First-principles data

## Zr3S2Te2Se2 (space group P1), P1 order with 53% unlike pairs
rev-vdW-DF2 results
relative energy vs. the P1 ordering with 67% heteroatomic pairs: 0.624 meV/atom

## Zn5Te2SSe2 (space group P1), P1 order with 50% unlike pairs
hybrid DFT (HSE06) results
relative energy vs. the P1 ordering with 67% heteroatomic pairs: 1.411 meV/atom

## Ag2CdGeTe3S (space group P1), P1 order with 50% unlike pairs
hybrid DFT (HSE06) results
relative energy vs. the P1 ordering with 67% heteroatomic pairs: 11.67 meV/atom

## ordered AgIn0.5Ga0.5Se0.5Te1.5 (space group P1), P1 order with 50% unlike pairs
hybrid DFT (HSE06) results
remark: doubtful: it includes the strain energy of another functional's geometry
relative energy vs. the P1 ordering with 67% heteroatomic pairs: 43.94 meV/atom